optB86b-vdW run on a parallel bilayer of WS2 sliding from AbA BcB to AbA CaC stacking, under a vertical pressure of 4 GPa, sites lettered from the bottom, anions in capitals (remark: not checked against measurements; this method probably binds layers somewhat too strongly) finished: E_barrier for interlayer sliding = 37.15 meV per unit cell, area-normalized sliding barrier = 4.273 meV/Å²